Calculated properties

SevenNet-0 (machine-learned potential) run on ordered In0.5Ga0.5As (space group P4/mmm, #123) finished: enthalpy of formation = 0.10 eV per atom